First-principles data

BaPd2P (I41/amd), Zn at the Pd position, 1 in 16
functional: r²SCAN
a-axis length: 5.152 Å
c-axis lattice parameter: 15.53 Å
⟨d⟩ from the doped site to its 4 NNs: 2.375 Å
change in average atomic volume: -0.347 %

Ba2Ga3Al4Si (P-4m2)
functional: r²SCAN
a-axis length: 4.572 Å
c-axis lattice parameter: 10.76 Å
mass per unit volume: 4.579 g/cm³
mean NN distance: 2.820 Å
mean bond length at the Si site for 4-fold coordination: 2.636 Å

palladium(II) sulfate (C2/c), As at the O position (site 2 of 2), 1 in 32
functional: GGA-PBEsol
a-axis length: 7.169 Å
cell length b: 6.772 Å
c-axis lattice parameter: 7.516 Å
d_avg (doped site to nearest atom): 2.285 Å
change in average atomic volume: 2.643 %

Ti2Sn (P63/mmc), Nb at the Ti position (14-fold site), 1 in 24
functional: r²SCAN
a-axis length: 4.732 Å
c-axis lattice parameter: 5.619 Å
⟨d⟩ from the doped site to its 14 NNs: 3.030 Å
change in average atomic volume: 0.091 %

In3Sn (P4/mmm), Ge at the Sn position, 1 in 8
functional: GGA-PBEsol
remark: doubtful: the cells may differ in a second way, such as a distortion that only some of them made, so their differences needn't come from the stated change
a-axis length: 4.876 Å
c-axis lattice parameter: 4.292 Å

Ta2NbMo2S10 (P1)
functional: r²SCAN+D3(BJ)
a-axis length: 3.271 Å
cell length b: 6.345 Å
c-axis lattice parameter: 14.25 Å

A15 V3Ir, Sn at the vanadium position, 1 in 24
functional: r²SCAN
a-axis length: 4.781 Å
⟨d⟩ from the doped site to its 14 NNs: 2.828 Å
change in average atomic volume: 1.546 %

Cs2CaSe2 (C2/c)
functional: GGA-PBEsol
a-axis length: 10.69 Å
cell length b: 14.17 Å
c-axis lattice parameter: 7.242 Å

Zn5S3Te2 (R3m), Cl at the S position (site 3 of 3), 1 in 12
functional: r²SCAN
a-axis length: 4.068 Å
c-axis lattice parameter: 49.14 Å
⟨d⟩ from the doped site to its 4 NNs: 2.666 Å
change in average atomic volume: 1.962 %

La2PtPd3Al4 (P-4m2)
functional: r²SCAN
a-axis length: 4.389 Å
c-axis lattice parameter: 10.21 Å

La6Al7 (R-3m)
functional: GGA-PBEsol
a-axis length: 5.793 Å
c-axis lattice parameter: 32.58 Å

Au5Ga2Sn2 (P-1)
functional: r²SCAN
a-axis length: 3.861 Å
cell length b: 6.924 Å
c-axis lattice parameter: 7.304 Å
mass per unit volume: 12.47 g/cm³
mean NN distance: 2.654 Å
mean bond length at the Sn site for 7-fold coordination: 2.917 Å

W3Mo3RuIr (R3)
functional: r²SCAN
a-axis length: 7.037 Å
c-axis lattice parameter: 8.606 Å

MgHg2SeTe2 (Cm)
functional: HSE
a-axis length: 14.96 Å
cell length b: 4.540 Å
c-axis lattice parameter: 6.358 Å
mass per unit volume: 6.449 g/cm³
mean NN distance: 2.691 Å
β (conventional cell): 115.0 degrees

Pt5GaAs (P4/mmm), Ge at the As position, 1 in 4
functional: r²SCAN
a-axis length: 3.950 Å
c-axis lattice parameter: 7.045 Å
⟨d⟩ from the doped site to its 8 NNs: 2.523 Å
change in average atomic volume: -0.256 %

BaLaAgS3 (Cmcm)
functional: r²SCAN
a-axis length: 4.258 Å
cell length b: 13.80 Å
c-axis lattice parameter: 10.79 Å